Simulation summary

trigonal LaHfSbO$_{6}$ in P312, +1% biaxial strain in the (11-20) plane, other dimensions held by HSE06 -> strong-absorption onset (α = 10 μm⁻¹) 5.998 eV, 589 nm reflectivity 9.082 %, optical constant n at 589 nm 1.863, extinction coefficient at 589 nm 0.000, optical constant n at 193 nm 2.381, extinction coefficient at 193 nm 0.323
LaAlSe2 in Cm, at 1.5 GPa by PBEsol -> strong-absorption onset (α = 10 μm⁻¹) 1.112 eV, 589 nm reflectivity 46.98 %, optical constant n at 589 nm 3.260, extinction coefficient at 589 nm 2.539, optical constant n at 193 nm 1.659, extinction coefficient at 193 nm 2.390
trigonal Cd$_{2}$PbSe$_{2}$Te in P3m1 by r2SCAN -> strong-absorption onset (α = 10 μm⁻¹) 1.948 eV, 589 nm reflectivity 29.43 %, optical constant n at 589 nm 3.216, extinction coefficient at 589 nm 0.673, optical constant n at 193 nm 1.635, extinction coefficient at 193 nm 1.490
WSI4 in P-1 by rev-vdW-DF2 -> strong-absorption onset (α = 10 μm⁻¹) 0.847 eV, 589 nm reflectivity 39.10 %, optical constant n at 589 nm 2.759, extinction coefficient at 589 nm 1.998, optical constant n at 193 nm 1.981, extinction coefficient at 193 nm 0.870
tetragonal BaAgPO$_{4}$ in P$\bar{4}$2$_{1}$m by PBEsol -> strong-absorption onset (α = 10 μm⁻¹) 4.871 eV, 589 nm reflectivity 9.027 %, optical constant n at 589 nm 1.859, extinction coefficient at 589 nm 0.000, optical constant n at 193 nm 1.996, extinction coefficient at 193 nm 0.623
thortveitite (Sc$_{2}$Si$_{2}$O$_{7}$), at 10 GPa by PBEsol -> strong-absorption onset (α = 10 μm⁻¹) 5.404 eV, 589 nm reflectivity 10.42 %, optical constant n at 589 nm 1.954, extinction coefficient at 589 nm 0.000, optical constant n at 193 nm 2.357, extinction coefficient at 193 nm 0.751; vs observed: Sc2Si2O7 (thortveitite, C2/m) at ambient pressure: refractive index = 1.793 (single crystal, at 589 nm, middle principal value)
chalcopyrite MgSiAs$_{2}$, +1.5% shear strain between [100] and [001] by QSGW -> strong-absorption onset (α = 10 μm⁻¹) 3.042 eV, 589 nm reflectivity 27.59 %, optical constant n at 589 nm 3.213, extinction coefficient at 589 nm 0.000, optical constant n at 193 nm 1.781, extinction coefficient at 193 nm 2.485
Cd3SnSi2O8 in C2/m by BEEF-vdW -> strong-absorption onset (α = 10 μm⁻¹) 2.119 eV, 589 nm reflectivity 22.84 %, optical constant n at 589 nm 2.761, extinction coefficient at 589 nm 0.409, optical constant n at 193 nm 1.914, extinction coefficient at 193 nm 0.740